Calculated properties

Crystal; Case; Method; Remark; Result
2H-WS2 (P63/mmc) with a substitutional Cl_S density of 3.7×10²⁰ cm⁻³ (1% of the S sublattice); bulk layered, fixed cell of the undoped crystal (r2SCAN+rVV10), periodic neutral dopants, mirror-only m site, SOC excluded; r²SCAN on r²SCAN+rVV10 geometries; "not checked against measurements; another form is close in energy, and other methods may prefer it"; "conduction valley energy at k = K + 0.25(H − K) relative to the CBM in the undoped host 0.169 eV; change on doping in the energy of the conduction valley at 0.25 of the way from K to H relative to the band edge 0.027 eV"
2H-MoSe2 (P63/mmc) with a substitutional F_Se density of 6.7×10²⁰ cm⁻³ (2.08% of the Se sublattice); bulk layered, fixed cell of the undoped crystal (r2SCAN+rVV10), periodic neutral dopants, mirror-only m site, SOC excluded; r²SCAN on r²SCAN+rVV10 geometries; "not checked against measurements; another form is close in energy, and other methods may prefer it"; "conduction valley energy at k = K + 0.25(H − K) relative to the CBM in the undoped host 0.179 eV; change on doping in the energy of the conduction valley at 0.25 of the way from K to H relative to the band edge -0.007 eV; undoped-host depth of the valence-band extremum at K below the valence-band edge 0.322 eV; doped-minus-undoped depth of the valence valley at K below the valence band edge 0.005 eV"